DFT-r2SCAN gives hexagonal ZnCu₃ (P-6m2, #187) a ⟨ε_2^inter⟩ (λ = 800–2500 nm) of 22.8, an average C_abs/V of a small sphere in water (λ = 700–1350 nm) of 2.5 μm² per μm³ and an average C_abs/V of a small sphere in water (λ = 400–700 nm) of 20.4 μm² per μm³. DFT-r2SCAN gives monoclinic Ta₅ZrC₆ (C2/m, #12) a ⟨ε_2^inter⟩ (λ = 800–2500 nm) of 14.5, an average C_abs/V of a small sphere in water (λ = 700–1350 nm) of 4.7 μm² per μm³ and an average C_abs/V of a small sphere in water (λ = 400–700 nm) of 27.4 μm² per μm³.